## Hf5C4N, film, in (100) orientation,, ~11 Å thick ({310} of the parent cubic lattice), outermost C replaced by Si
DFT (r2SCAN) results
remark: doubtful
work function φ: 4.93 eV

## B19 MoRh in Pmma, (001) surface, 14.3 Å film
HISS results
work function φ: 4.76 eV

## ScRuIn, (10-10) film, about 11 Å thick (on the ordered crystal's own axes)
hybrid DFT (HSE06) results
work function φ: 4.19 eV

## NaCuZrTe3 in Pnma, (100) surface, 22.1 Å film
DFT (PBEsol) results
work function φ: 3.39 eV

## WSTe, Bi substituting for Te in a sheet, 1 in 12
DFT (PBEsol) results
remark: doubtful
work function φ: 4.80 eV

## Ca8Mg2Rh(0 0 1) in C2/m, #12, 20.1 Å slab
DFT (PBEsol) results
work function φ: 2.91 eV

## Y5RuAg4, film, in (101) orientation,, slab thickness of about 10 Å, indexed in the ordered cell, Ag atoms nearest the surface replaced with Au
hybrid DFT (HSE06) results
work function φ: 3.49 eV

## W8Ru in I4/mmm, (110) surface, 13.3 Å film
DFT-LDA results
work function φ: 5.28 eV

## GeSiC(1 0 0) in I-4m2, #119, 5.0 Å slab
DFT (r2SCAN) results
work function φ: 5.11 eV

## BaRu2Ge2(1 0 0) in Fddd, #70, 7.9 Å slab
DFT (r2SCAN) results
work function φ: 3.67 eV

## Y4SiAs2Se(1 0 0) in I-4m2, #119, 11.5 Å slab
DFT-LDA results
work function φ: 4.21 eV

## Rb2NbCl6(1 1 1) in Fm-3m, #225, 17.2 Å slab
DFT (PBEsol) results
work function φ: 3.95 eV